Simulation summary

At the DD-PBE0 on HSE06 geometries level, a defect pair of an aluminum-on-hafnium substitution and a tantalum-on-hafnium substitution in ferroelectric orthorhombic hafnium oxide (charge +1, spin 1/2, about C1 symmetry, nucleus: Hf with 7 O at 2.01 to 2.33 Å, 2.33 Å from the atom with the most spin) (remark: the electron may be partly the host's own; the isotropic part lacks core polarization) shows an A$_{iso}$(¹⁷⁷Hf) of -8.02 MHz and an axial part (A∥ − A$_{iso}$)/2 of the ¹⁷⁷Hf hyperfine tensor of -0.18 MHz. At the LAK on r2SCAN geometries level, a Ga atom (bonded to 4 O; 4.00 Å from the defect) at an O vacancy (charge +2; the missing O was bonded to 3 Ga; nearest metals Ga at 1.7 Å, Ga at 2.3 Å, Ga at 2.3 Å, Ga at 3.4 Å and Ga at 3.6 Å) in amorphous oxide with a metal composition of In:Ga:Zn = 1:4:1 (remark: such values missed their lab check; a learned potential made the glass) shows a C_Q(⁷¹Ga) of 12.7 MHz.